Calculated properties

Within r²SCAN (VASP), indium on a gold site at a coherent twin boundary (CTB) on (111) in Au [Fm-3m] (remark: this method missed its lab check) is found to have a change in the fault energy per 1% of sites (estimated for a dilute random solution) of -1.3 mJ/m².
Within r²SCAN (VASP), Al on Ag's site at the coherent twin boundary on (111) in Ag [Fm-3m] (remark: this method missed its lab check) is found to have a change in the fault energy per 1% of sites (estimated for a dilute random solution) of -0.7 mJ/m².